First-principles data

## diffusion of Ge along the (11-22)[1-100] symmetric tilt GB in hcp Ru
RPBE results
remark: the same calculation in r2SCAN missed its lab check
energy barrier for migration along [1-100] of the pair formed by Ge on a Ru site and a Ru vacancy: 1.85 eV
energy barrier for migration along [11-2-3] of the pair formed by Ge on a Ru site and a Ru vacancy: 1.54 eV